Calculated properties

1. lanthanum copper zinc germanide (LaCuZnGe2) [I-4m2]: r²SCAN closest Cu–Ge contact distance 2.51 Å, closest Zn–Ge contact distance 2.51 Å, closest La–Ge contact distance 3.27 Å